First-principles data

the aqueous cleavage of the Si-Si bond of Si(SiH3)(OH)2-SiH3 (a cluster model of silicon) by F⁻, no further explicit waters, etchant at 1 mol/L, associative path
functional: ωB97M-V/SMD//B3LYP-D4
remark: this method missed its lab check; with so few waters the barrier may be far off
Gibbs energy of activation at 25 °C taken as the largest increase from the reactants or any preceding minimum: 14.4 kJ mol⁻¹
log10 of the pseudo-first-order Eyring rate constant per bond in s⁻¹ at 25 °C and 1 mol/L etchant: 10.3

Ge–Si bond oxidation in GeH3-SiH3 (SiGe model cluster) by aqueous ClO⁻, 3 further explicit waters, etchant at 1 mol/L, an alternative to the lowest path found, multistep oxidation
functional: LC-ωPBE-D3(BJ)/SMD//B3LYP-D4
remark: this method missed its lab check; the vibrations don't confirm a saddle; only the oxidant's O transfer was searched, and its Cl transfer may be much faster; ωB97M-V's barriers for Ge and SiGe are far above those from measured etch rates
Gibbs energy of activation at 25 °C taken as the largest increase from the reactants or any preceding minimum: 85.6 kJ mol⁻¹

Si–H bond-breaking reaction of SiH(OH)2-H with HF in water, 3 further explicit waters, etchant at 1 mol/L, an alternative to the lowest path found, associative path
functional: ωB97M-V/C-PCM//B3LYP-D4
remark: this method missed its lab check; a structure keeps a stray imaginary mode
Gibbs energy of activation at 25 °C taken as the largest increase from the reactants or any preceding minimum: 78.9 kJ mol⁻¹

Si-N bond breaking by H2O (aqueous, Si3N4 cluster model Si(NH2)3-NH2), 2 further explicit waters, in pure water, associative path
functional: PBE0-D3(BJ)/SMD//B3LYP-D4
remark: this method missed its lab check; ωB97M-V's Si-N barriers are far below those from measured etch rates
Gibbs energy of activation at 25 °C taken as the largest increase from the reactants or any preceding minimum: 76.8 kJ mol⁻¹
lg(k/s⁻¹) per bond from Eyring theory in pure H2O at 25 °C: -0.7